Crystal; Symmetry; Case; Method; Volume [Å³ per atom]
CoNiGeSi; P2₁, No. 4; uniaxial [100] strain of +2.4%; PET-OMat-S (machine-learned potential); 12